Calculated properties

Formula	Symmetry	Case	Functional	Result
Pd2PtSi4W	Pm, #6	using the CoPtPd2Si4 cell parameters	BLYP	near-Fermi-level density of states (DOS, window half-width ≈ 0.2 eV) 0.440 states/eV per atom
N2SiZn	R3m, #160	-	DFT-PBE	me* 0.21 m_0